Calculated properties

compound; symmetry; case; functional; remark; result
w-AlN; -; nitrogen-hydrogen pair (Nᵢ–Hᵢ), charge +1, C1 symmetry, local vibrational mode: the 3rd highest of 4, mainly a stretch of N-N; r2SCAN; -; "fractional contribution of the defect's nitrogen atom to the kinetic energy of the mode 0.52; fraction of the mode's kinetic energy on one N atom 1.35 Å from the defect N atom 0.46; vibration angle of the defect's N atom with respect to the c-axis 53 deg"
S on O's site near the interface of amorphous HfO2 on monolayer MoS2; -; 1.4 Å into the amorphous HfO2 from interface 2, at a site bonded to 3 Hf; HISS; "one site in one model; includes a wider rearrangement of the stack; its depth differs with its charge; the same calculation in HSE06 missed its lab check"; Fermi level at the +4/+2 charge-state crossover, relative to the monolayer MoS₂ VBM 0.73 eV
amorphous multicomponent oxide with In, Ga and Zn cations in a mole ratio of 1:2:1; -; "In atom (neighbours O at 2.04, 2.12, 2.15, 2.16, 2.21 and 2.61 Å; nearest metal Ga at 3.03 Å; 4.93 Å from the defect) at an O vacancy holding one H (charge 0; as H on metal; the missing O was bonded to 2 Ga and 1 Zn; nearest metals Zn at 1.7 Å, Ga at 1.9 Å, Ga at 1.9 Å, Ga at 3.1 Å and Zn at 3.3 Å)"; r2SCAN; "not checked against measurements; a learned potential made the glass; it may ionize in a larger cell; this method's Ga and In couplings were 30 to 70% too small in two measured radicals; the isotropic part lacks core polarization; this form is never the stable one in HSE06"; "isotropic hyperfine constant A_iso of ¹¹⁵In 251 MHz; ¹¹⁵In hyperfine coupling tensor principal component (smallest in magnitude) 247 MHz; middle eigenvalue of the In-115 hyperfine matrix (ordered by magnitude) 247 MHz; principal ¹¹⁵In hyperfine coupling constant of greatest magnitude 259 MHz"
antipolar orthorhombic (Pbca) HfO₂ co-doped with 6.25 cat.% La and 6.25 cat.% Nb; -; Hf₂₈La₂Nb₂O₆₄ SQS supercell, one configuration, matched to the polar phase's (001) plane at 0% biaxial strain, own lowest-energy orientation; HSE06 on r2SCAN+rVV10 geometries; not checked against measurements; "highest occupied state relative to that of the polar Pca2_1 film (anion alignment) -0.02 eV; conduction band minimum relative to that of the polar Pca21 film (aligned at the anions) -0.07 eV"
surface reaction N₂O_ads → NO_ads + N_ads on Mo(110) with 10.7 × 10¹⁴ cm⁻² of preadsorbed O; -; in-plane cell area 1.12 nm²; harmonic transition-state theory on rev-vdW-DF2; "this method missed its lab check on clean surfaces' barriers; the layer rearranges into a higher form than its reference, and a lower one may exist; an adsorbed state may be short-lived; it may split as it lands; the layer has a lower arrangement that the search missed; the barrier may be far too high, as the path may not begin at the reactant's lowest pose; the barrier may be far too high, as the top wasn't joined to the reactant; no saddle, as the path falls straight to the products"; "lg(k_fwd/s⁻¹) at 200 °C 7.0; lg(k_fwd/s⁻¹) at 300 °C 8.3; lg(k_fwd/s⁻¹) at 400 °C 9.1"
Ti₂AlN; P6₃/mmc; zinc at an interstitial site; optB86b-vdW on r2SCAN geometries; not checked against measurements; dissolution energy of Zn, referenced to bulk Zn 1.60 eV
monoclinic HfO₂(1̄11), initially bare, with O replaced by 2 Br at 5.3 per nm²; -; recoil ejection of HfBr2 from the surface, kick away from the surface along its normal, on HfBr₂ as a whole, 3 Hf-Br and 1 Hf-O anchoring bonds, Hf 2.07 Å below the topmost atom, 1.31 nm² cell, 0 K; r2SCAN; -; "average Hf-Br bond length to the surface before the kick 3.00 Å; pre-kick Hf-O surface-attachment bond length 1.90 Å; average length of the Hf-Br bonds within the group before the kick 2.50 Å; total QTAIM charge of the group prior to recoil 1.13 e; Bader partial charge on the recoil hafnium atom before it is kicked 2.30 e; pre-recoil average Bader net charge of the bromine atoms bonded to it -0.62 e"
clean C54-TiSi₂(001); -; "surface Ti atom (bonded to 7 Si, and to O and C of the adsorbate; level with the adsorbate-free surface's top heavy atom) beside reacted Mo(CO)6 (split into C6MoO5 (on Si and Ti) and O (on Si and Ti)), coverage 0.64 × 10¹⁴ cm⁻²"; r2SCAN+rVV10; "the thin slab distorts; the surface is metastable, as it has a lower form; other products may be lower"; "shortest Ti–Si bond length 2.57 Å; longest Ti-Si bond distance 2.96 Å; Ti–O bond length to the adsorbate 2.26 Å; Ti–C bond length to the adsorbate 2.51 Å"
tetragonal HfO₂:Al,W (P42/nmc, 6.25% Al and 3.12% W relative to all cations); -; stress-free, Hf₂₉Al₂WO₆₄ SQS supercell, one configuration; r2SCAN; "the same calculation in r2SCAN+rVV10 missed its lab check; the tetragonal cell is distorted, and is tetragonal only on average"; E − E_Pca2_1 14.1 meV per formula unit
a Ga vacancy near the interface of Al2O3 on As-terminated In0.5Ga0.5As(001); -; 5.4 Å into the In0.5Ga0.5As from interface 1, the upper As-terminated (001) face of In0.5Ga0.5As against Al2O3, at a site bonded to 4 As; r2SCAN; "one site in one model; one charge is only metastable; the same calculation in HSE06 missed its lab check"; (-2/-3) charge transition level above the VBM of In₀.₅Ga₀.₅As 0.35 eV
α-cristobalite SiO2(101) with 4.9 single silanols per nm², after adding 2.5 HF per nm²; -; one impact of a neutral 25 eV Ar atom, incident along the normal, aimed at a point 0.1 Å from the highest Si atom, on a line that passes 0.65 Å from F 0.4 Å above the top and 0.10 Å from Si 1.1 Å below the top, slab at 0 K; r2SCAN+rVV10 on r2SCAN geometries; "not checked against measurements; a longer run might end differently; one trajectory, not a mean"; energy of the relaxed post-impact slab and all outgoing species at rest, relative to the initial slab plus the isolated projectile 1.69 eV
the reaction CH2C(CH2)N* → CH2CN* + CH2* on Al-terminated NiAl(100); -; -; harmonic transition-state theory on RPBE//rev-vdW-DF2; -; "lg(k_fwd/s⁻¹) at 200 °C -10.9; lg(k_fwd/s⁻¹) at 300 °C -6.5; lg(k_fwd/s⁻¹) at 400 °C -3.4; 300 °C reverse rate constant per site at unit coverages, log10(k/s⁻¹) -2.9"
gaseous ZrF2(NMe2)2; -; name: bis(dimethylamido)difluorozirconium; binary-encounter-Bethe (BEB) theory on G0W0 levels//ωB97X-D3(BJ); not checked against measurements; "Maxwellian electron-impact ionization rate coefficient at T_e = 2 eV 5.8e-16 m³/s; Maxwellian electron-impact ionization rate coefficient at T_e = 3 eV 4.3e-15 m³/s; Maxwellian electron-impact ionization rate coefficient at T_e = 5 eV 2.8e-14 m³/s; Maxwellian electron-impact ionization rate coefficient at T_e = 10 eV 1.5e-13 m³/s"
anatase TiO₂; I4₁/amd; nitrogen replacing oxygen, total magnetic moment 1 μB for q = +4 and 2 μB for q = +3, metastable configuration at q = +4; r2SCAN; "it has rearranged away from the named sites; one charge is never the lowest (negative U); one vibration describes it poorly; such values missed their lab check"; "1D effective phonon energy ħΩ, charge +4, +4/+3 CCD 87 meV; 1D effective phonon energy ħΩ, charge +3, +4/+3 CCD 36 meV"
Zr adatom on a freestanding 2H-MoTe₂ monolayer; -; -; dielectric-dependent range-separated hybrid r2SCAN; "the same atoms are lower as another defect; such values missed their lab check"; "ε(2+/1+) − E_v 0.35 eV; E_c − ε(2+/1+) 1.55 eV; ε(+2/+1) − E_vac -5.05 eV; ε(1+/0) − E_v 1.20 eV; E_c − ε(1+/0) 0.70 eV; ε(+1/0) − E_vac -4.19 eV"
subsurface F interstitial in Pt(111); -; fluorine overlayer of 4.2 atoms/nm² (2 per cell), most loosely bound atom at its most stable interstitial site within a depth of 2.15 Å, others left adsorbed; BEEF-vdW on rescaled rev-vdW-DF2 geometries; "the same calculation in rev-vdW-DF2 missed its lab check on pure metals; metastable, as a structure with a displaced host atom lies lower"; E_rel with respect to F_ads 2.43 eV
zinc-blende InP; F4̄3m; copper replacing indium, overall spin moment 1 μB when the defect charge is -1, 0 μB when it is -2; r2SCAN; such values missed their lab check; "relaxation energy in charge state -1, from the equilibrium geometry of charge state -2 0.09 eV; S_HR in charge state -1, from the geometry of charge state -2 5.5; 1D effective phonon energy ħΩ, charge -1, -1/-2 CCD 12 meV; relaxation energy in charge state -2, from the equilibrium geometry of charge state -1 0.10 eV; S_HR in charge state -2, from the geometry of charge state -1 5.9; 1D effective phonon energy ħΩ, charge -2, -1/-2 CCD 13 meV"
SiH₃Cl* → SiH₂Cl* + H* on Si/Ti-terminated Ti₅Si₃(0001); -; -; harmonic transition-state theory on r2SCAN+rVV10//rev-vdW-DF2; "the same calculation in rev-vdW-DF2 missed its lab check on barriers; the saddle has no imaginary mode on a rigid slab; run without spin, with rev-vdW-DF2's change with spin added; the program warned about an electronic state; the barrier may be too low, as DFT didn't follow the whole path; it probably has a faster way to split"; log10 of the reaction probability per gas-surface collision at 300 °C 0.0
Ge(100)-(2×1), with one H on each dimer atom; -; "etch step Br(g) → Br (on its neighbour Ge), with none of the surface's bonds parted (the first reaction of Br• near the Ge-Ge back bond of (*Ge)GeBr3; once the site has reacted with 2 HBr), 1.28 nm² cell"; r2SCAN+rVV10; "this method missed its lab check on barriers; a barrierless path may exist; a lower path may exist; another bond may react more easily; its electronic state is in doubt; semilocal DFT tends to lower or remove radicals' barriers; the etchant has already bound at the start; the saddle may be that of another motion; without the halogen atom's spin-orbit coupling"; transition-state energy vs. reactants at infinite separation -0.82 eV
MoCl₄* → MoCl₃* + Cl* on Mo-precovered, Si-terminated Mo₃Si(110) (17.7 Mo/nm²); -; in-plane cell area 1.35 nm²; r2SCAN+rVV10//rev-vdW-DF2; "the same calculation in rev-vdW-DF2 missed its lab check on clean surfaces' barriers; no saddle, as the path falls straight to the products; a reactant or product has no intact minimum"; maximum energy along the proposed reaction path, relative to the gas-phase reactant -7.95 eV
hydroxylated α-Al2O3(0001), with 15.3 bridging OH per nm²; -; "reaction O-H* + Fe(iPr-amd)2 → O-Fe(iPr-amd)* + HiPr-amd (first ligand exchange; iPr-amd = N,N'-diisopropylacetamidinato), 1.37 nm² cell"; ωB97M-V//r2SCAN+rVV10; r2SCAN+rVV10 missed its lab check on barriers; effective energy barrier including the desorption step (largest climb from any state to any later state) 1.14 eV
ordered ZnSe₀.₂₅S₀.₇₅; P4̄3m; palladium at an interstitial site, atomically ordered alloy, growth limit most favourable to defect formation, palladium chemical potential of -0.17 eV measured from the element; r2SCAN with HSE06 band edges; "a lower state may be missing; the defect may not keep this charge in a larger cell; an unsure finite-size correction; not checked against measurements"; defect formation energy at the valence band maximum (q = +3) 1.27 eV
4H-SiC; -; oxygen-phosphorus pair (Oᵢ–P_Si), 4H polytype, charge -1, Cs symmetry, local vibrational mode: the 4th highest of 5, mostly of atoms other than the defect's O and P, in a phonon gap; r2SCAN; its lab check passed, but had no case like this; change in harmonic vibrational frequency when carbon-13 replaces one carbon-12 atom 1.88 Å from the defect's phosphorus -12.6 cm^-1
AlEt3 adsorbed on fluorinated bixbyite Y2O3(111), with 3.1 bridging F per nm²; -; non-dissociative adsorption, θ = 0.52 nm⁻²; r2SCAN+rVV10; -; "shortest C(adsorbate)-Y(surface) bond length 2.79 Å; shortest Al(adsorbate)-O(surface) bond length 1.81 Å; maximum change in Al–C bond length upon adsorption 0.099 Å"